First-principles data

Task: estimate the r2SCAN+rVV10 result for C12H8Br2O2S (C2/c, no. 15).
Answer: S quadrupolar coupling constant CQ (absolute value) 1.39 MHz, maximum sulfur nuclear quadrupole resonance (NQR) frequency 0.796 MHz, EFG Vzz (Br) 73.5 ×10²¹ V/m², η of the EFG at Br 0.11, Br quadrupolar coupling constant CQ (absolute value) 549 MHz and maximum bromine nuclear quadrupole resonance (NQR) frequency 275 MHz

Q: What does DFT-r2SCAN give for Tutton salt Rb2Mg(SO4)2·6H2O?
A: The Mg quadrupolar coupling constant CQ (absolute value) is 4.68 MHz, the maximum magnesium nuclear quadrupole resonance (NQR) frequency is 1.35 MHz, the EFG Vzz (S) is -0.68 ×10²¹ V/m², the η of the EFG at S is 0.66, the S quadrupolar coupling constant CQ (absolute value) is 1.14 MHz and the maximum sulfur nuclear quadrupole resonance (NQR) frequency is 0.608 MHz.

Q: What does DFT-r2SCAN give for Pt9VZr2 (P4/mmm, no. 123)?
A: The V quadrupolar coupling constant CQ (absolute value) is 0.782 MHz and the maximum vanadium nuclear quadrupole resonance (NQR) frequency is 0.168 MHz.

Task: estimate the DFT-r2SCAN result for Na2MnTi2Se6 (C2/m).
Answer: Mn quadrupolar coupling constant CQ (absolute value) 5.91 MHz, maximum manganese nuclear quadrupole resonance (NQR) frequency 1.60 MHz, EFG Vzz (Ti) -0.90 ×10²¹ V/m², η of the EFG at Ti 0.37, Ti quadrupolar coupling constant CQ (absolute value) 5.39 MHz and maximum titanium nuclear quadrupole resonance (NQR) frequency 1.14 MHz